compound	space group	case	theory	mean Ga NN distance [Å]	mean Al NN distance [Å]
Al₂Ga₂N₂PAs	Pm	1 + 1 superlattice	PBEsol	2.044	1.961